Simulation summary

When cleavage through a sheet of Ca on Cu sites in the (111) plane of Cu [Fm-3m] (4.52 Ca per nm² or 1 per 4 primitive cells of the plane, neutral cell, cut between atomic planes 2.06 Å apart) is calculated with r²SCAN (remark: not checked against measurements), the rigid ΔW_sep per Ca atom (doped minus pure crystal) is -0.86 eV, the peak tensile stress in unrelaxed cleavage is 16.9 GPa and the relative change in peak traction with respect to the pure crystal is -24.1 %.